{"compound": "AlHF₂ adsorbate on Ni₂Al₃(101̄1), Al-terminated", "method": "rev-vdW-DF2", "zero-point energy change on adsorption [eV]": 0.02, "work function change on adsorption (one adsorbate per 1.21 nm²) [eV]": 0.39, "highest harmonic wavenumber of the adsorbate [cm-1]": 1873}
{"compound": "V_S–Cl complex near the a-HfO₂/1L-WS₂ interface", "system": "1.5 Å into the monolayer WS2 from interface 1", "method": "TASK", "remark": "one site in one model; shallow levels aren't counted; includes a wider rearrangement of the stack; its depth differs with its charge", "stable charge with the Fermi level at the VBM of monolayer WS2 [e]": 1, "stable charge with the Fermi level at the CBM of monolayer WS2 [e]": -2}
{"compound": "gas-phase ion-pair formation e⁻ + Co(NH2)(iPr-amd) → Co(NH2)⁻ + iPr-amd⁺ (rearranged) + e⁻", "system": "iPr-amd: N,N'-diisopropylacetamidinato", "method": "r²SCAN-D4//ωB97X-D3(BJ)", "remark": "not checked against measurements", "thermochemical threshold energy at 0 K [eV]": 8.59}
{"compound": "tetragonal AlGaSb₂", "space_group": "P4̄m2", "system": "oxygen at an interstitial site, an ordered alloy, with the pure elements as reservoirs", "method": "rev-vdW-DF2 with HSE06 band edges", "remark": "a lower state may be missing; not checked against measurements", "formation energy with Fermi level in mid gap [eV]": -1.97, "most stable charge with Fermi level in mid gap [e]": 0.00}
{"compound": "amorphous In-Zn oxide (In:Zn = 1:2)", "system": "O atom (bonded to 4 Zn at 1.92 to 2.02 Å), defect-free, quenched sample 6", "method": "LAK on r²SCAN geometries", "remark": "such values missed their lab check; a learned potential made the glass", "quadrupole coupling C_Q of ¹⁷O [MHz]": -3.69}
{"compound": "reaction Co(tmeda)Cl2* → CoCl2* + tmeda* on Si-terminated CoSi2(111) precovered with 2.7 N(CH3)2 per nm²", "system": "1.49 nm² cell, tmeda: tetramethylethylenediamine", "method": "rev-vdW-DF2", "remark": "this method missed its lab check on clean surfaces' barriers; a bond is so stretched that an adsorbate may be little more than its pieces; includes a transfer of charge that depends on the cell, and is probably overstated; DFT didn't follow the whole path; further bonds break past the saddle", "activation barrier from the adsorbed reactant [eV]": 0.75}
{"compound": "monoclinic Ga₂O₃", "system": "tin–nitrogen complex (Sn(Ga)–N(O)), in its lowest form at each charge", "method": "DFT (r2SCAN)", "remark": "the pair may not be bound; not checked against measurements", "relaxation volume (charge +2, Fermi level at the valence band top) [Å³]": 10.0, "relaxation volume (charge +2, Fermi level at the conduction band bottom) [Å³]": 24.4, "slope of the formation energy with tensile biaxial strain in the (001) plane (charge +2, Fermi level at the valence band top) [meV/%]": -307, "slope of the formation energy with tensile strain under uniaxial stress along [100] (charge +2, Fermi level at the valence band top) [meV/%]": -124}
{"compound": "gaseous SbCl(OtBu)", "system": "name: (tert-butoxo)chloroantimony", "method": "ωB97M-V//ωB97X-D3(BJ)", "remark": "not checked against measurements", "adiabatic electron affinity [eV]": 1.55}
{"compound": "amorphous Ga-Zn-O with Ga:Zn = 2:1", "system": "Zn atom (bonded to 3 O and 1 H; to 3 O without the defect; 1.73 Å from the defect) at interstitial H (charge -1; as H on metal; nearest metals Zn at 1.7 Å, Zn at 1.7 Å, Ga at 2.5 Å, Ga at 3.1 Å and Ga at 3.3 Å)", "method": "DFT (r2SCAN)", "remark": "such values missed their lab check; a learned potential made the glass; usually not the lowest form at this charge; includes a lasting rearrangement of the glass", "quadrupole coupling C_Q of ⁶⁷Zn [MHz]": 20.8, "field-gradient asymmetry η": 0.50}
{"compound": "near-interface Si dangling bond (three O neighbours) with an extra S, SiO₂ on Si(110)", "system": "4.3 Å into the amorphous SiO2 from interface 2", "method": "hybrid DFT (HSE06)", "remark": "one site in one model; a lower structure may be missing; this method missed its lab check", "transition level above valence band of Si (0/-1) [eV]": 0.66}
{"compound": "rhombohedral perovskite AlLaO₃", "system": "interstitial argon (Arᵢ) diffusion, path: the lowest for long-range travel, charge 0", "method": "hybrid DFT (HSE06)", "remark": "rough, as the host's stress is far from linear; a rival form or path lies close; not checked against measurements", "lowest principal value of the saddle's elastic dipole less the ground state's orientation average (positive if it expands the crystal) [eV]": -6.4, "middle principal value of the saddle's elastic dipole less the ground state's orientation average (positive if it expands the crystal) [eV]": 0.7, "highest principal value of the saddle's elastic dipole less the ground state's orientation average (positive if it expands the crystal) [eV]": 19.0}
{"compound": "orthorhombic LuSi", "space_group": "Cmcm", "system": "random substitution of silicon by lutetium, 6.2 per 100 lattice sites, or 12% of the Si sites, atoms at rest, averaged over directions", "method": "PBEsol + Kubo-Greenwood", "remark": "many defects may have changed form on relaxing; a cell changed shape, which a film might not allow", "residual resistivity [μΩ cm]": 159, "residual resistivity per defect concentration [μΩ cm per % of sites]": 25}
{"compound": "α-cristobalite SiO2(101) with 4.9 single silanols per nm²", "system": "band of the Si-O stretch of OH bonded to Al and Si (one mode per cell) at the reacting site before the step Al-O-H* + Hf(NMe2)4 → Al-O-Hf(NMe2)3* + HNMe2 (earlier: AlMe3 monomer binds at O-H and loses Me as CH4, then H2O replaces the grafted group's Me with OH, releasing CH4 (twice)), 1.6 nm² cell", "method": "r²SCAN+rVV10", "remark": "such values missed their lab check in r2SCAN+rVV10; less sure, as it couples to atoms that were held", "harmonic wavenumber [cm-1]": 824, "harmonic wavenumber with D in place of H [cm-1]": 790}
{"compound": "single Hf atom on S-deficient freestanding monolayer 1T-HfS₂, with a closest pair of S atoms removed from the top and bottom surfaces", "method": "rev-vdW-DF2 on r²SCAN+rVV10 geometries", "remark": "not checked against measurements; assumes that the spin changes freely; a site away from the opening is lower", "barrier to pass through the sheet from its deepest site [eV]": 1.79}
{"compound": "zinc-blende GeSi", "system": "cadmium atom occupying a silicon lattice site, an ordered alloy, charge 0, spin 1, about C3v symmetry, nucleus: Si with 4 Ge at 2.40 Å, 5.96 Å from the atom with the most spin, mean of 6 alike", "method": "hybrid DFT (HSE06)", "remark": "the ground state is unsure; probably depends on the cell's size", "net spin on the atom (in its Voronoi cell) [electrons]": 0.017, "net s spin on the atom (in its PAW sphere) [electrons]": 0.001, "net p spin on the atom (in its PAW sphere) [electrons]": 0.007, "net d spin on the atom (in its PAW sphere) [electrons]": 0.001}
{"compound": "IrCl₃ on Ir(111) with 4.8 preadsorbed C₂H₅ per nm²", "system": "1.03 nm² cell", "method": "rev-vdW-DF2", "remark": "this method missed its lab check on clean surfaces; it may split as it lands", "change in adsorption energy from the clean surface (positive if weaker) [eV]": 0.98}
{"compound": "N₂O* → NO* + N*, Ru(0001), 1.9 chd nm⁻² precoverage", "system": "1.59 nm² cell, chd: 1,3-cyclohexadiene", "method": "harmonic transition-state theory on RPBE//rev-vdW-DF2", "log10 of the forward rate constant in s⁻¹ (200 °C)": 11.1, "log10 of the forward rate constant in s⁻¹ (300 °C)": 11.4, "log10 of the forward rate constant in s⁻¹ (400 °C)": 11.6, "log10 of the backward rate constant in s⁻¹ (300 °C, per site at unit coverages)": -5.0, "log10 of the reaction probability per collision from the gas (300 °C, if the layer doesn't block it)": -1.9}
{"compound": "(Mg, Sn) co-doped layered hexagonal GaN with 16.7% Mg and 16.7% Sn on the cation sites, layers held flat", "system": "stress-free, one quasi-random Ga32Mg8Sn8N48 cell", "method": "DFT (LDA)", "remark": "not checked against measurements", "lattice constant a [Å]": 3.387, "lattice constant c [Å]": 4.620}
{"compound": "amorphous oxide with a metal composition of In:Ga:Zn = 3:1:2", "system": "O atom (bonded to 1 In, 1 Ga and 2 Zn; 3.71 Å from the defect) at interstitial H (charge -1; as a hydroxyl; nearest metals Ga at 2.4 Å, Ga at 2.5 Å, In at 2.6 Å, In at 2.7 Å and Zn at 3.2 Å)", "method": "DFT (r2SCAN)", "remark": "such values missed their lab check; a learned potential made the glass; it may ionize in a larger cell; metals trap two of the electrons, and in HSE06 such forms are almost never as stable as charge +1", "quadrupole coupling C_Q of ¹⁷O [MHz]": -2.10, "field-gradient asymmetry η": 0.22}
{"compound": "gas-phase proton-transfer reaction Hf(CH₃O)₄ + CH₃CH₂OH → Hf(CH₃CH₂O)(CH₃O)₃ + CH₃OH", "method": "ωB97M-V//ωB97X-D3(BJ)", "remark": "this method missed its lab check on transition metals' reaction enthalpies", "reaction enthalpy at 298 K [kJ/mol]": -0.6, "Gibbs energy of reaction at 100 °C and 1 bar [kJ/mol]": -3.7, "Gibbs energy of reaction at 200 °C and 1 bar [kJ/mol]": -4.5, "Gibbs energy of reaction at 300 °C and 1 bar [kJ/mol]": -5.4, "Gibbs energy of reaction at 400 °C and 1 bar [kJ/mol]": -6.2}
{"compound": "polar orthorhombic HfO₂ (space group Pca2_1) with 6.25% of the cations replaced by Y and 6.25% by P", "system": "stress-free, one quasi-random Hf28Y2P2O64 cell", "method": "DFT (r2SCAN)", "remark": "not checked against measurements", "lattice constant a [Å]": 5.290, "lattice constant b [Å]": 5.073, "lattice constant c [Å]": 5.104}
{"compound": "gaseous FeF(CO)3", "system": "name: tricarbonylfluoroiron", "method": "binary-encounter-Bethe (BEB) theory on G0W0 levels//ωB97X-D3(BJ)", "remark": "not checked against measurements; a ground state's spin is unsure", "peak total electron-impact ionization cross section [Å²]": 14.1, "electron energy at the peak of the ionization cross section [eV]": 102}
{"compound": "bilayer of a-HfO₂ on top of a-InGaZnO₄", "system": "O atom (bonded to 1 H at 0.98 Å and 2 Hf at 2.09 to 2.31 Å; bonded to the added H; 4.1 Å into the amorphous HfO2 from the interface) at an O vacancy with added 2 H (charge +4; 5.3 Å into the amorphous HfO2 from the interface) in a stack", "method": "PBEsol ΔSCF on HSE06 geometries", "remark": "atoms' shifts narrowly missed their lab check; one small model of the interface; includes a wider rearrangement of the stack; the passivant doesn't stay bonded at the defect", "core-level O 1s binding-energy shift (relative to the mean line inside the amorphous HfO2 without the defect) [eV]": 1.72, "initial-state part of the O 1s shift (relative to the mean line inside the amorphous HfO2 without the defect) [eV]": 1.14, "final-state (screening) part of the O 1s shift (relative to the mean line inside the amorphous HfO2 without the defect) [eV]": 0.58}
{"compound": "amorphous oxide with a metal composition of In:Ga:Zn = 5:1:6", "system": "Zn atom (bonded to 3 O; to 4 O without the defect; 1.68 Å from the defect) at an O vacancy (charge 0; the missing O was bonded to 4 Zn; nearest metals Zn at 1.6 Å, Zn at 1.6 Å, Zn at 1.7 Å, Zn at 2.1 Å and Ga at 3.5 Å)", "method": "HSE06 on r²SCAN geometries", "remark": "such values missed their lab check; a learned potential made the glass", "quadrupole coupling C_Q of ⁶⁷Zn [MHz]": 10.2}